| Formula | Space group | Method | Optical reflectivity R at 450 nm [%] | Optical reflectivity R at 550 nm [%] | Optical reflectivity R at 633 nm [%] | Optical reflectivity R at 650 nm [%] |
|---|---|---|---|---|---|---|
| ZrZn11Ga | C2/m, no. 12 | DFT-r2SCAN | 67 | 64 | 59 | 59 |